Simulation summary

Calculations on HI adsorbed on Ru(0001) with an F precoverage of 11.8 nm⁻² (1.02 nm² cell) with r2SCAN+rVV10//rev-vdW-DF2 (remark: the same calculation in rev-vdW-DF2 missed its lab check on clean surfaces) yield an adsorption energy (negative if bound) of -0.71 eV.
Calculations on Rh(EtCp)(CO)2 adsorbed on Rh(111) precovered with 7.6 O per nm² (1.57 nm² cell) with r2SCAN+rVV10//rev-vdW-DF2 (remark: the same calculation in rev-vdW-DF2 missed its lab check on clean surfaces; the layer rearranges into a higher form than its reference, and a lower one may exist; the layer has a lower arrangement that the search missed; the search may have missed a lower arrangement of the layer; the slab's lower magnetic state isn't used) yield an adsorption energy (negative if bound) of -3.03 eV.